GGA-PBEsol predicts that CuPbTi2 (P4/mmm) has a minimum optical phonon frequency ω_min at the Γ point (imaginary modes negative) of 103.6 1/cm.

GGA-PBEsol gives MoNb2Zn (P4/mmm) (-2.25% uniaxial strain along [110], other dimensions held) a minimum optical phonon frequency ω_min at the Γ point (imaginary modes negative) of 139.2 1/cm.